Computed values

| Formula | Case | Method | Remark | Result |
|---|---|---|---|---|
| Al_Ge or Al_Si at the Ge/Si0.25Ge0.75(001) heterointerface | 1.59×10¹⁴ per cm² | HSE06 | the alloy is an ordered stand-in | energy change on moving the impurity from the main interface site to the Si site in the bulk of Si0.25Ge0.75 0.12 eV; substitutional impurity energy in the first atomic plane of germanium, referenced to the principal interfacial site 0.01 eV; substitutional impurity energy in the second atomic plane of germanium, referenced to the principal interface site 0.00 eV; energy on the substitutional site in the interior of Ge relative to the main interface site -0.03 eV |
| interstitial chlorine atom at the interface of Al0.25Ga0.75As grown on (001)-oriented GaAs | 1.56×10¹⁴ per cm² | HSE06 | - | interstitial energy in the GaAs interior with respect to the main interface site 0.26 eV; interstitial site energy at the interface, referenced to the main interface site 0.00 eV; interstitial energy in the Al0.25Ga0.75As interior with respect to the main interface site 0.04 eV |
| GaAs/Ge(001) interface containing O interstitials | 1.55×10¹⁴ per cm² | HSE06 | a nearly equal site gives another shift | ΔE (interstitial in Ge bulk minus main interface site) 0.11 eV; interstitial site energy at the interface, referenced to the main interface site 0.00 eV; interstitial energy in the GaAs interior with respect to the main interface site 0.55 eV |
| manganese substituted for aluminum or gallium at the interface between Al0.25Ga0.75As and the GaAs(001) substrate | 1.56×10¹⁴ per cm² | r2SCAN | - | energy change on moving the impurity from the main interface site to the Ga site in the bulk of Al0.25Ga0.75As 0.02 eV; energy change on moving the impurity from the main interface site to the Al site in the bulk of Al0.25Ga0.75As 0.02 eV |
| Te in place of Ge or Si at the interface of PtSi(110) on Si0.5Ge0.5(111) | 1.25×10¹⁴ per cm² | HSE06 | a nearly equal site gives another shift; a lone dopant may differ; an idealized interface; the same calculation in r2SCAN failed its lab check | energy change on moving the impurity from the main interface site to the Ge site in the bulk of Si0.5Ge0.5 2.03 eV; energy on the Si site in the third Si0.5Ge0.5 atomic layer relative to the main interface site 0.74 eV; energy of the Ge-site substitutional defect in the first atomic layer on the Si0.5Ge0.5 side, relative to the primary interface site 0.00 eV; relative energy (Si site in the 2nd atomic layer of PtSi vs. main interface site) 0.07 eV; energy change on moving the impurity from the main interface site to the Si site in the bulk of PtSi 2.61 eV |
| Sb-doped Ti5Si3(0001)/Si(111) interface (Sb on Si site) | 1.95×10¹⁴ per cm² | HSE06 | the contact is strongly strained; a lone dopant may differ; an idealized interface; the same calculation in r2SCAN failed its lab check | energy on the substitutional site in the interior of Si relative to the main interface site 1.14 eV; energy at the substitutional site in the third Si atomic layer relative to the main interface site 0.37 eV; substitutional impurity energy in the second atomic plane of silicon, referenced to the principal interface site 0.00 eV; energy change on moving the impurity from the main interface site to the Si site in the bulk of Ti5Si3 0.41 eV |
| interfacial Zn_Ge or Zn_Si defect in the Si0.75Ge0.25/Si(001) heterostructure | 1.69×10¹⁴ per cm² | r2SCAN | the alloy is an ordered stand-in | relative energy (Si site in the 2nd atomic layer of Si0.75Ge0.25 vs. main interface site) 0.00 eV; energy change on moving the impurity from the main interface site to the Si site in the bulk of Si0.75Ge0.25 -0.04 eV |
| nitrogen substituted for arsenic or phosphorus at the interface between In0.5Ga0.5P and the GaAs(001) substrate | 1.56×10¹⁴ per cm² | HSE06 | - | energy change on moving the impurity from the main interface site to the As site in the bulk of GaAs 0.20 eV; energy of the As-site substitutional defect in the first atomic layer on the GaAs side, relative to the primary interface site 0.06 eV; relative energy (P site in the 2nd atomic layer of In0.5Ga0.5P vs. main interface site) 0.00 eV; energy change on moving the impurity from the main interface site to the P site in the bulk of In0.5Ga0.5P 0.01 eV |
| Mg_Ge or Mg_Si at the Ge/Si0.25Ge0.75(001) heterointerface | 1.59×10¹⁴ per cm² | HSE06 | the alloy is an ordered stand-in | energy change on moving the impurity from the main interface site to the Si site in the bulk of Si0.25Ge0.75 0.18 eV; substitutional impurity energy in the first atomic plane of germanium, referenced to the principal interfacial site 0.01 eV; substitutional impurity energy in the second atomic plane of germanium, referenced to the principal interface site 0.00 eV; energy on the substitutional site in the interior of Ge relative to the main interface site -0.03 eV |
| Ga in place of Si at the interface of Pt2Si(001) on Si(001) | 1.69×10¹⁴ per cm² | HSE06 | another sort of site lies lower; the contact is strongly strained; an idealized interface; the same calculation in r2SCAN failed its lab check | energy on the substitutional site in the interior of Si relative to the main interface site 0.94 eV; energy at the substitutional site in the third Si atomic layer relative to the main interface site 0.43 eV; substitutional impurity energy in the first atomic plane of silicon, referenced to the principal interfacial site 0.25 eV; energy of the Si-site substitutional defect in the first atomic layer on the Pt2Si side, relative to the primary interface site 0.00 eV; energy change on moving the impurity from the main interface site to the Si site in the bulk of Pt2Si 0.60 eV |
| P_Si substitutional impurity at the Pt2Si(001)∥Si(001) interface | 1.69×10¹⁴ per cm² | r2SCAN | the contact is strongly strained; an idealized interface; this method failed its lab check | energy on the substitutional site in the interior of Si relative to the main interface site 0.23 eV; energy at the substitutional site in the seventh Si atomic layer relative to the main interface site 0.18 eV; energy at the substitutional site in the third Si atomic layer relative to the main interface site 0.00 eV; substitutional impurity energy in the second atomic plane of silicon, referenced to the principal interface site 0.13 eV; substitutional impurity energy in the first atomic plane of silicon, referenced to the principal interfacial site 0.05 eV; energy of the Si-site substitutional defect in the first atomic layer on the Pt2Si side, relative to the primary interface site 0.41 eV |
| interstitial fluorine at the interface between C49-TiSi2(010) and Si(001) | 1.69×10¹⁴ per cm² | r2SCAN | another sort of site lies lower; the contact is strongly strained; a lone dopant may differ; an idealized interface; this method failed its lab check | ΔE (interstitial in Si bulk minus main interface site) 2.02 eV; interstitial site energy at the interface, referenced to the main interface site 0.00 eV; substitutional site energy on the Si site in the first atomic layer of C49-TiSi2, relative to the main interface site -0.28 eV; site energy of the impurity at a bulk Si lattice site in C49-TiSi2 with respect to the main interface site 2.12 eV; relative energy of the interstitial in the interior of C49-TiSi2, with the main interface site as zero 3.89 eV |
| substitutional C on the N site at the AlN/GaN(0001) interface | 2.85×10¹⁴ per cm² | HSE06 | - | energy change on moving the impurity from the main interface site to the N site in the bulk of GaN 0.00 eV; impurity energy on the N sublattice in the fourth atomic plane of GaN, referenced to the principal interfacial site 0.00 eV; relative energy (N site in the 2nd atomic layer of GaN vs. main interface site) 0.00 eV; energy change on moving the impurity from the main interface site to the N site in the bulk of AlN 0.91 eV |
| Ga-doped Y3Si5(0001)/Si(111) interface (Ga on Si site) | 1.3×10¹⁴ per cm² | HSE06 | a nearly equal site gives another shift; an idealized interface; the same calculation in r2SCAN failed its lab check | energy on the substitutional site in the interior of Si relative to the main interface site 1.00 eV; energy at the substitutional site in the third Si atomic layer relative to the main interface site 0.40 eV; substitutional impurity energy in the second atomic plane of silicon, referenced to the principal interface site 0.00 eV; relative energy (Si site in the 2nd atomic layer of Y3Si5 vs. main interface site) 0.05 eV; energy change on moving the impurity from the main interface site to the Si site in the bulk of Y3Si5 -0.07 eV |
| Se_Si substitutional defect at the Si(110)-SiO2 interface, graded-interface model | 1.59×10¹⁴ per cm² | HSE06 | another sort of site lies lower; energies inside the oxide are probably several eV too high; a lone dopant may differ; an idealized interface; this method failed its lab check | energy on the substitutional site in the interior of Si relative to the main interface site 1.31 eV; substitutional impurity energy in the first atomic plane of silicon, referenced to the principal interfacial site 0.00 eV; substitutional site energy on the O site at the interface, relative to the main interface site -1.67 eV; energy change on moving the impurity from the main interface site to the Si site in the bulk of SiO2 7.98 eV |
| gallium impurity on the Si site at the C49 TiSi2(131)/Si(111) interface | 1.3×10¹⁴ per cm² | HSE06 | an idealized interface; the same calculation in r2SCAN failed its lab check | energy on the substitutional site in the interior of Si relative to the main interface site 1.06 eV; energy at the substitutional site in the third Si atomic layer relative to the main interface site 0.65 eV; substitutional site energy on the Si site in the first atomic layer of C49-TiSi2, relative to the main interface site 0.00 eV; site energy of the impurity at a bulk Si lattice site in C49-TiSi2 with respect to the main interface site 0.16 eV |